Computed values

Within r²SCAN on HSE06 geometries, Mn on Mg's site in MgO (space group Fm-3m) (charge +1, spin 2, about D4h symmetry, nucleus: O with 5 Mg at 2.08 to 2.10 Å and 1 Mn at 2.16 Å, 2.16 Å from the atom with the most spin, mean of 2 alike) (remark: in a test radical the isotropic part was over 25% off the all-electron value) is found to have an isotropic hyperfine interaction with the oxygen-17 nucleus of -16.0 MHz and a ¹⁷O dipolar hyperfine coupling T (A∥ = a<sub>iso</sub> + 2T) of -2.71 MHz.

Within TASK, an O vacancy with added F near the interface of amorphous La2O3 on amorphous SiO2 (0.3 Å into the amorphous SiO2 from interface 1) (remark: one site in one model; a metastable level in HSE06; the glass itself may hold the carrier; the same calculation in HSE06 missed its lab check) is found to have a (+1/0) charge transition level above the a-La<sub>2</sub>O<sub>3</sub> VBM of 4.07 eV.

Within PBEsol ΔSCF on r²SCAN+rVV10 geometries, a C atom (in C2H8N, which has no bond to the surface; bonded to 3 H and N; one of 2 alike) of reacted HNMe2 (turned into C2H8N (with H from the slab, with no bond to the surface)) on zb-ZnS(110) with one H<sub>2</sub>S per outermost Zn, 1/3 dissociated into SH + H (coverage 0.82 per nm²) (remark: not checked against measurements; the surface is metastable, as it has a lower form; other products may be lower) is found to have a ΔBE(C 1s) relative to C bonded to 3 H and N in HNMe2(g) of 0.07 eV.

Within RPBE//rev-vdW-DF2, adsorbed BH<sub>3</sub> on Mo(110) with preadsorbed N(CH<sub>3</sub>)<sub>2</sub> at 4.5 per nm² (1.12 nm² cell) (remark: the same calculation in rev-vdW-DF2 missed its lab check on clean surfaces; the layer rearranges into a higher form than its reference, and a lower one may exist) is found to have an adsorption energy E<sub>ads</sub> (negative = bound) of -1.44 eV and a change in adsorption energy relative to the clean surface (positive = weaker binding) of 1.00 eV.

Within DFT-r2SCAN, vacancy-assisted Be migration in Ru-Ti compound RuTi (space group Pm-3m) (on Ti's site, paired with a vacancy of Ti) is found to have a Bader charge on Be at the saddle point of 1.27 e, a magnetic moment of Be at the transition state of 0 μB, a transition-state relaxation volume of -6.7 Å^3, a shortest Be–Ru separation in the transition-state geometry of 2.62 Å and a shortest Be–Ti separation in the transition-state geometry of 2.93 Å.

An O atom (bonded to 1 In, 1 Ga and 1 Zn at 1.84 to 2.12 Å) in amorphous In-Ga-Zn-O (In:Ga:Zn = 3:1:1) (defect-free, quenched sample 6) was studied in DFT-r2SCAN (remark: such values missed their lab check; a learned potential made the glass), where its ¹⁷O quadrupolar coupling constant C_Q equals 4.57 MHz and its EFG asymmetry parameter η equals 0.79.

Within HSE06 ΔSCF, a Zn atom (bonded to 2 O at 1.93 to 1.96 Å, 1 Zn at 2.57 Å and 1 Al at 2.64 Å; 1.7 Å from the defect's centre; 0.7 Å into the amorphous In3GaZn2O8 from the interface) at an O vacancy (charge 0; 0.4 Å into the amorphous Al2O3 from the interface) in a stack of all-amorphous Al<sub>2</sub>O<sub>3</sub>-on-In<sub>3</sub>GaZn<sub>2</sub>O<sub>8</sub> stack (remark: atoms' shifts narrowly missed their lab check; one small model of the interface) is found to have a Zn 2p CLS vs. mean BE inside defect-free a-In<sub>3</sub>GaZn<sub>2</sub>O<sub>8</sub> of 0.77 eV.

Within RPBE, a single Zn adatom on Ru(0001) (remark: the same calculation in r2SCAN+rVV10 missed its lab check on metal adatoms) is found to have an adatom adsorption energy, E<sub>ads</sub> = E(slab+atom) − E(slab) − E(atom) of -1.230 eV.

Within DFT-r2SCAN, the point defect Mo<sub>Ga</sub> in GaP (gallium phosphide) (in its lowest form at each charge) (remark: not checked against measurements) is found to have a (+/0) charge transition level above the VBM of 0.73 eV, a pressure coefficient of ε(+1/0) − E<sub>V</sub> of -15 meV/GPa and a pressure dependence of the (+1/0) level depth below E<sub>C</sub>, d(E<sub>C</sub> − E<sub>T</sub>)/dP of -4 meV/GPa.

Within LAK on r²SCAN geometries, an In atom (bonded to 6 O and 1 H; to 6 O without the defect; 2.02 Å from the defect) at an O vacancy with one H 3.2 Å away (charge -1; as H on metal; the missing O was bonded to 1 In and 2 Ga; the metals nearest to the vacant site are In at 1.7 Å, Ga at 1.7 Å, Ga at 2.2 Å, Ga at 2.6 Å and Ga at 3.5 Å) in In-Ga-O in the amorphous phase (In:Ga at. ratio 1:1) (remark: such values missed their lab check, which had only other elements; a learned potential made the glass; metals trap two of the electrons, and in HSE06 such forms are almost never as stable as charge +1; includes a lasting rearrangement of the glass) is found to have a ¹¹⁵In quadrupole coupling C_Q (eQV_zz/h) of -90 MHz.

An O atom (of a hydroxyl; neighbours In at 2.17 Å (which has 5 O), In at 2.30 Å (5 O), In at 2.36 Å (5 O); H at 0.970 Å; 0.97 Å from the defect) at two interstitial H from a split H2 (charge 0; as one H on metal and a hydroxyl; the metals nearest to either H are In at 1.8 Å, Zn at 2.3 Å, Zn at 2.4 Å, In at 2.8 Å and In at 2.8 Å) in amorphous In-Zn oxide (In:Zn = 5:1) was studied in LAK on r²SCAN geometries (remark: such values missed their lab check; a learned potential made the glass), where its ¹⁷O quadrupolar coupling constant C_Q equals -6.48 MHz and its EFG asymmetry parameter η equals 0.22.

Within DFT-r2SCAN, an In atom (bonded to 5 O at 2.04 to 2.35 Å) in amorphous In-Ga-Zn-O (In:Ga:Zn = 1:2:1) (defect-free, quenched sample 5) (remark: such values missed their lab check, which had only other elements; a learned potential made the glass) is found to have a ¹¹⁵In quadrupole coupling C_Q (eQV_zz/h) of 368 MHz and an EFG asymmetry parameter η of 0.26.